{"compound": "low-density amorphous InGaZnO4 (4.75 g/cm³)", "system": "O atom (bonded to 1 In and 3 Zn; 3.95 Å from the defect) at interstitial H (charge -1; as a hydroxyl; nearest metals Zn at 2.4 Å, In at 2.6 Å, In at 2.6 Å, In at 2.9 Å and Zn at 3.2 Å)", "method": "HSE06 on r2SCAN geometries", "remark": "such values missed their lab check; a learned potential made the glass; it may ionize in a larger cell; metals trap two of the electrons, and in HSE06 such forms are almost never as stable as charge +1", "C_Q(¹⁷O) [MHz]": 3.99}
{"compound": "amorphous In-Zn-O with In:Zn = 1:3", "system": "O atom (bonded to 1 In and 3 Zn; 3.20 Å from the defect) at an O vacancy holding two H (charge 0; as two H on metals; the missing O was bonded to 3 In and 1 Zn; nearest metals In at 2.1 Å, Zn at 2.1 Å, In at 2.2 Å, In at 2.6 Å and Zn at 2.9 Å)", "method": "DFT-r2SCAN", "remark": "such values missed their lab check; a learned potential made the glass", "C_Q(¹⁷O) [MHz]": 2.20, "asymmetry parameter of the nuclear quadrupole interaction": 0.42}